Calculated properties

Within SCAN, cubic Fe6NiPtN2 [Fm-3m, no. 225] is found to have a density of states within about 0.4 eV of the Fermi energy of 0.724 states/eV per atom, a DOS spin polarization near EF of -75.65 % and a highest spin magnetic moment among all atomic sites of 2.789 Bohr magnetons.
Within PBEsol, a neutral Ti antisite on the Fe site (Ti_Fe) in cubic TiFe3C [Pm-3m, no. 221] (35-atom supercell) is found to have a density of states within about 0.4 eV of the Fermi energy of 0.710 states/eV per atom.
Within SCAN, FrRbO4 [C2/m] is found to have a density of states within about 0.4 eV of the Fermi energy of 1.387 states/eV per atom.
A neutral Te-site vacancy (V_Te) in trigonal HfTiSe2Te2 [P-3m1, no. 164] (54-atom supercell) was studied in rVV10, where its density of states within about 0.4 eV of the Fermi energy equals 0.581 states/eV per atom.